Computed values

| crystal | system | theory | remark | minimum O(molecule)–Ru(surface) distance [Å] | height of the precursor Ru atom above the topmost heavy atom of the undisturbed layer [Å] | adsorbate net charge from Bader analysis [e] |
|---|---|---|---|---|---|---|
| bare Ru(0001) surface | RuO4 adsorbed on a full inhibitor layer of benzaldehyde (bound by benzaldehyde → C7H5O* + ½ H2; 2.5 per nm²), less one molecule per cell,, slab cell with a surface area of 1.57 nm² | r²SCAN+rVV10 | the adsorbed precursor has a lower state, perhaps behind a barrier | 1.92 | 0.5 | -1.91 |